DFT results

formula	symmetry	functional	remark	result
SrCa3Pd	Aem2	r²SCAN	-	ΔEf -0.24 eV per atom
Ti5OsSb	R3m, no. 160	r²SCAN	the magnetic order is undecided	maximum local magnetic moment 0.98 Bohr magnetons; μ0M 0.00 T; magnitude of the spin polarization at the Fermi level 0.0 %